Calculated properties

binary-encounter-Bethe (BEB) theory on Hartree-Fock orbitals with an ωB97M-V threshold gives gaseous AlH(SiH3) (name: hydrido(silyl)aluminium) (remark: not checked against measurements) an electron-impact ionization rate coefficient (Maxwellian electrons, kT = 2 eV) of 8.5e-16 m³/s, an electron-impact ionization rate coefficient (Maxwellian electrons, kT = 3 eV) of 4.6e-15 m³/s, an electron-impact ionization rate coefficient (Maxwellian electrons, kT = 5 eV) of 2.1e-14 m³/s and an electron-impact ionization rate coefficient (Maxwellian electrons, kT = 10 eV) of 8.5e-14 m³/s.

binary-encounter-Bethe (BEB) theory on Hartree-Fock orbitals with an ωB97M-V threshold predicts that gaseous La(SH)3 (name: tris(sulfanyl)lanthanum) (remark: not checked against measurements; Hartree-Fock's electronic state may differ from DFT's) has an electron-impact ionization rate coefficient (Maxwellian electrons, kT = 2 eV) of 8.1e-16 m³/s, an electron-impact ionization rate coefficient (Maxwellian electrons, kT = 3 eV) of 5.9e-15 m³/s, an electron-impact ionization rate coefficient (Maxwellian electrons, kT = 5 eV) of 3.4e-14 m³/s and an electron-impact ionization rate coefficient (Maxwellian electrons, kT = 10 eV) of 1.5e-13 m³/s.

binary-encounter-Bethe (BEB) theory on Hartree-Fock orbitals with an ωB97M-V threshold predicts that gaseous SiCl (name: chlorosilylidyne radical) (remark: not checked against measurements) has an electron-impact ionization rate coefficient (Maxwellian electrons, kT = 2 eV) of 6.8e-16 m³/s, an electron-impact ionization rate coefficient (Maxwellian electrons, kT = 3 eV) of 3.5e-15 m³/s, an electron-impact ionization rate coefficient (Maxwellian electrons, kT = 5 eV) of 1.6e-14 m³/s and an electron-impact ionization rate coefficient (Maxwellian electrons, kT = 10 eV) of 6.5e-14 m³/s.

binary-encounter-Bethe (BEB) theory on Hartree-Fock orbitals with an ωB97M-V threshold predicts that gaseous Al(O2CH) (name: (formato)aluminium) (remark: not checked against measurements) has an electron-impact ionization rate coefficient (Maxwellian electrons, kT = 2 eV) of 4.5e-16 m³/s, an electron-impact ionization rate coefficient (Maxwellian electrons, kT = 3 eV) of 2.6e-15 m³/s, an electron-impact ionization rate coefficient (Maxwellian electrons, kT = 5 eV) of 1.3e-14 m³/s and an electron-impact ionization rate coefficient (Maxwellian electrons, kT = 10 eV) of 5.6e-14 m³/s.

binary-encounter-Bethe (BEB) theory on Hartree-Fock orbitals with an ωB97M-V threshold gives gaseous AlH3(NHMe2) (name: (dimethylamine)trihydridoaluminium) (remark: not checked against measurements) an electron-impact ionization rate coefficient (Maxwellian electrons, kT = 2 eV) of 4.3e-16 m³/s, an electron-impact ionization rate coefficient (Maxwellian electrons, kT = 3 eV) of 3.2e-15 m³/s, an electron-impact ionization rate coefficient (Maxwellian electrons, kT = 5 eV) of 1.9e-14 m³/s and an electron-impact ionization rate coefficient (Maxwellian electrons, kT = 10 eV) of 9.2e-14 m³/s.

binary-encounter-Bethe (BEB) theory on Hartree-Fock orbitals with an ωB97M-V threshold gives gaseous GaH(PH3) (name: hydrido(phosphine)gallium) (remark: not checked against measurements) an electron-impact ionization rate coefficient (Maxwellian electrons, kT = 2 eV) of 8.5e-16 m³/s, an electron-impact ionization rate coefficient (Maxwellian electrons, kT = 3 eV) of 4.6e-15 m³/s, an electron-impact ionization rate coefficient (Maxwellian electrons, kT = 5 eV) of 2.1e-14 m³/s and an electron-impact ionization rate coefficient (Maxwellian electrons, kT = 10 eV) of 8.4e-14 m³/s.

binary-encounter-Bethe (BEB) theory on Hartree-Fock orbitals with an ωB97M-V threshold gives gaseous AlMe(SiH3) (name: methyl(silyl)aluminium) (remark: not checked against measurements) an electron-impact ionization rate coefficient (Maxwellian electrons, kT = 2 eV) of 1.1e-15 m³/s, an electron-impact ionization rate coefficient (Maxwellian electrons, kT = 3 eV) of 5.4e-15 m³/s, an electron-impact ionization rate coefficient (Maxwellian electrons, kT = 5 eV) of 2.5e-14 m³/s and an electron-impact ionization rate coefficient (Maxwellian electrons, kT = 10 eV) of 1e-13 m³/s.

binary-encounter-Bethe (BEB) theory on Hartree-Fock orbitals with an ωB97M-V threshold gives gaseous Ga(OEt)3 (name: triethoxogallium) (remark: not checked against measurements) an electron-impact ionization rate coefficient (Maxwellian electrons, kT = 2 eV) of 3.1e-16 m³/s, an electron-impact ionization rate coefficient (Maxwellian electrons, kT = 3 eV) of 3e-15 m³/s, an electron-impact ionization rate coefficient (Maxwellian electrons, kT = 5 eV) of 2.3e-14 m³/s and an electron-impact ionization rate coefficient (Maxwellian electrons, kT = 10 eV) of 1.3e-13 m³/s.

binary-encounter-Bethe (BEB) theory on Hartree-Fock orbitals with an ωB97M-V threshold gives gaseous TeO(OH)2 (name: dihydroxooxotellurium) (remark: not checked against measurements) an electron-impact ionization rate coefficient (Maxwellian electrons, kT = 2 eV) of 1.1e-16 m³/s, an electron-impact ionization rate coefficient (Maxwellian electrons, kT = 3 eV) of 1.1e-15 m³/s, an electron-impact ionization rate coefficient (Maxwellian electrons, kT = 5 eV) of 8.2e-15 m³/s and an electron-impact ionization rate coefficient (Maxwellian electrons, kT = 10 eV) of 4.9e-14 m³/s.

binary-encounter-Bethe (BEB) theory on Hartree-Fock orbitals with an ωB97M-V threshold predicts that gaseous Ni(vtms)(CO)2 (name: dicarbonyl(vinyltrimethylsilane)nickel) (remark: not checked against measurements; its ionization threshold is unsure; Hartree-Fock's electronic state may differ from DFT's) has an electron-impact ionization rate coefficient (Maxwellian electrons, kT = 2 eV) of 4.6e-16 m³/s, an electron-impact ionization rate coefficient (Maxwellian electrons, kT = 3 eV) of 3.6e-15 m³/s, an electron-impact ionization rate coefficient (Maxwellian electrons, kT = 5 eV) of 2.4e-14 m³/s and an electron-impact ionization rate coefficient (Maxwellian electrons, kT = 10 eV) of 1.4e-13 m³/s.

binary-encounter-Bethe (BEB) theory on Hartree-Fock orbitals with an ωB97M-V threshold predicts that gaseous Rh(EtCp)(CO) (name: carbonyl(ethylcyclopentadienyl)rhodium) (remark: not checked against measurements; Hartree-Fock's electronic state may differ from DFT's; a ground state's spin is unsure) has an electron-impact ionization rate coefficient (Maxwellian electrons, kT = 2 eV) of 1.3e-15 m³/s, an electron-impact ionization rate coefficient (Maxwellian electrons, kT = 3 eV) of 7e-15 m³/s, an electron-impact ionization rate coefficient (Maxwellian electrons, kT = 5 eV) of 3.6e-14 m³/s and an electron-impact ionization rate coefficient (Maxwellian electrons, kT = 10 eV) of 1.7e-13 m³/s.

binary-encounter-Bethe (BEB) theory on Hartree-Fock orbitals with an ωB97M-V threshold predicts that gaseous HfF2Cl (name: chlorodifluorohafnium) (remark: not checked against measurements; Hartree-Fock's electronic state may differ from DFT's) has an electron-impact ionization rate coefficient (Maxwellian electrons, kT = 2 eV) of 2.6e-16 m³/s, an electron-impact ionization rate coefficient (Maxwellian electrons, kT = 3 eV) of 1.7e-15 m³/s, an electron-impact ionization rate coefficient (Maxwellian electrons, kT = 5 eV) of 1e-14 m³/s and an electron-impact ionization rate coefficient (Maxwellian electrons, kT = 10 eV) of 5.4e-14 m³/s.

binary-encounter-Bethe (BEB) theory on Hartree-Fock orbitals with an ωB97M-V threshold gives gaseous AlCl2(Me-amd) (name: dichloro(N,N'-dimethylacetamidinato)aluminium) (remark: not checked against measurements) an electron-impact ionization rate coefficient (Maxwellian electrons, kT = 2 eV) of 4.7e-16 m³/s, an electron-impact ionization rate coefficient (Maxwellian electrons, kT = 3 eV) of 3.9e-15 m³/s, an electron-impact ionization rate coefficient (Maxwellian electrons, kT = 5 eV) of 2.6e-14 m³/s and an electron-impact ionization rate coefficient (Maxwellian electrons, kT = 10 eV) of 1.4e-13 m³/s.

binary-encounter-Bethe (BEB) theory on Hartree-Fock orbitals with an ωB97M-V threshold gives gaseous Hnacnac (name: N,N'-dimethyl-2,4-pentanediimine (enamine)) (remark: not checked against measurements) an electron-impact ionization rate coefficient (Maxwellian electrons, kT = 2 eV) of 1e-15 m³/s, an electron-impact ionization rate coefficient (Maxwellian electrons, kT = 3 eV) of 5.8e-15 m³/s, an electron-impact ionization rate coefficient (Maxwellian electrons, kT = 5 eV) of 3.1e-14 m³/s and an electron-impact ionization rate coefficient (Maxwellian electrons, kT = 10 eV) of 1.5e-13 m³/s.

binary-encounter-Bethe (BEB) theory on Hartree-Fock orbitals with an ωB97M-V threshold predicts that gaseous Ru(O)H (name: hydridooxoruthenium) (remark: not checked against measurements; Hartree-Fock's electronic state may differ from DFT's) has an electron-impact ionization rate coefficient (Maxwellian electrons, kT = 2 eV) of 1.9e-16 m³/s, an electron-impact ionization rate coefficient (Maxwellian electrons, kT = 3 eV) of 1.5e-15 m³/s, an electron-impact ionization rate coefficient (Maxwellian electrons, kT = 5 eV) of 9.2e-15 m³/s and an electron-impact ionization rate coefficient (Maxwellian electrons, kT = 10 eV) of 4.6e-14 m³/s.

binary-encounter-Bethe (BEB) theory on Hartree-Fock orbitals with an ωB97M-V threshold gives gaseous SnMe3(O2CH) (name: (formato)trimethyltin) (remark: not checked against measurements) an electron-impact ionization rate coefficient (Maxwellian electrons, kT = 2 eV) of 2.6e-16 m³/s, an electron-impact ionization rate coefficient (Maxwellian electrons, kT = 3 eV) of 2.5e-15 m³/s, an electron-impact ionization rate coefficient (Maxwellian electrons, kT = 5 eV) of 1.8e-14 m³/s and an electron-impact ionization rate coefficient (Maxwellian electrons, kT = 10 eV) of 1e-13 m³/s.

binary-encounter-Bethe (BEB) theory on Hartree-Fock orbitals with an ωB97M-V threshold gives gaseous GeMe(OMe)3 (name: trimethoxy(methyl)germane) (remark: not checked against measurements) an electron-impact ionization rate coefficient (Maxwellian electrons, kT = 2 eV) of 2.1e-16 m³/s, an electron-impact ionization rate coefficient (Maxwellian electrons, kT = 3 eV) of 2.1e-15 m³/s, an electron-impact ionization rate coefficient (Maxwellian electrons, kT = 5 eV) of 1.7e-14 m³/s and an electron-impact ionization rate coefficient (Maxwellian electrons, kT = 10 eV) of 1e-13 m³/s.

binary-encounter-Bethe (BEB) theory on Hartree-Fock orbitals with an ωB97M-V threshold gives gaseous W(SiMe3)F5 (name: pentafluoro(trimethylsilyl)tungsten) (remark: not checked against measurements; Hartree-Fock's electronic state may differ from DFT's) an electron-impact ionization rate coefficient (Maxwellian electrons, kT = 2 eV) of 1.8e-16 m³/s, an electron-impact ionization rate coefficient (Maxwellian electrons, kT = 3 eV) of 1.8e-15 m³/s, an electron-impact ionization rate coefficient (Maxwellian electrons, kT = 5 eV) of 1.5e-14 m³/s and an electron-impact ionization rate coefficient (Maxwellian electrons, kT = 10 eV) of 9.6e-14 m³/s.

binary-encounter-Bethe (BEB) theory on Hartree-Fock orbitals with an ωB97M-V threshold predicts that gaseous GaF3(SMe2) (name: (dimethyl sulfide)trifluorogallium) (remark: not checked against measurements) has an electron-impact ionization rate coefficient (Maxwellian electrons, kT = 2 eV) of 8.8e-17 m³/s, an electron-impact ionization rate coefficient (Maxwellian electrons, kT = 3 eV) of 1e-15 m³/s, an electron-impact ionization rate coefficient (Maxwellian electrons, kT = 5 eV) of 9.3e-15 m³/s and an electron-impact ionization rate coefficient (Maxwellian electrons, kT = 10 eV) of 6.5e-14 m³/s.

binary-encounter-Bethe (BEB) theory on Hartree-Fock orbitals with an ωB97M-V threshold gives gaseous NbO(OMe) (name: methoxooxoniobium) (remark: not checked against measurements; Hartree-Fock's electronic state may differ from DFT's) an electron-impact ionization rate coefficient (Maxwellian electrons, kT = 2 eV) of 6.1e-16 m³/s, an electron-impact ionization rate coefficient (Maxwellian electrons, kT = 3 eV) of 3.3e-15 m³/s, an electron-impact ionization rate coefficient (Maxwellian electrons, kT = 5 eV) of 1.6e-14 m³/s and an electron-impact ionization rate coefficient (Maxwellian electrons, kT = 10 eV) of 7.5e-14 m³/s.

binary-encounter-Bethe (BEB) theory on Hartree-Fock orbitals with an ωB97M-V threshold predicts that gaseous RhCl(PF3)2 (name: chlorobis(trifluorophosphine)rhodium) (remark: not checked against measurements; Hartree-Fock's electronic state may differ from DFT's) has an electron-impact ionization rate coefficient (Maxwellian electrons, kT = 2 eV) of 3.1e-16 m³/s, an electron-impact ionization rate coefficient (Maxwellian electrons, kT = 3 eV) of 2.5e-15 m³/s, an electron-impact ionization rate coefficient (Maxwellian electrons, kT = 5 eV) of 1.7e-14 m³/s and an electron-impact ionization rate coefficient (Maxwellian electrons, kT = 10 eV) of 9.4e-14 m³/s.

binary-encounter-Bethe (BEB) theory on Hartree-Fock orbitals with an ωB97M-V threshold gives gaseous NH (name: imidogen) (remark: not checked against measurements) an electron-impact ionization rate coefficient (Maxwellian electrons, kT = 2 eV) of 1.1e-17 m³/s, an electron-impact ionization rate coefficient (Maxwellian electrons, kT = 3 eV) of 1.5e-16 m³/s, an electron-impact ionization rate coefficient (Maxwellian electrons, kT = 5 eV) of 1.5e-15 m³/s and an electron-impact ionization rate coefficient (Maxwellian electrons, kT = 10 eV) of 1e-14 m³/s.

binary-encounter-Bethe (BEB) theory on Hartree-Fock orbitals with an ωB97M-V threshold predicts that gaseous IrF2 (name: iridium difluoride) (remark: not checked against measurements; Hartree-Fock's electronic state may differ from DFT's) has an electron-impact ionization rate coefficient (Maxwellian electrons, kT = 2 eV) of 7.7e-17 m³/s, an electron-impact ionization rate coefficient (Maxwellian electrons, kT = 3 eV) of 7.6e-16 m³/s, an electron-impact ionization rate coefficient (Maxwellian electrons, kT = 5 eV) of 6e-15 m³/s and an electron-impact ionization rate coefficient (Maxwellian electrons, kT = 10 eV) of 3.7e-14 m³/s.

binary-encounter-Bethe (BEB) theory on Hartree-Fock orbitals with an ωB97M-V threshold gives gaseous SbMe2(iPr) (name: isopropyldimethylantimony) (remark: not checked against measurements) an electron-impact ionization rate coefficient (Maxwellian electrons, kT = 2 eV) of 8.1e-16 m³/s, an electron-impact ionization rate coefficient (Maxwellian electrons, kT = 3 eV) of 5.2e-15 m³/s, an electron-impact ionization rate coefficient (Maxwellian electrons, kT = 5 eV) of 2.9e-14 m³/s and an electron-impact ionization rate coefficient (Maxwellian electrons, kT = 10 eV) of 1.4e-13 m³/s.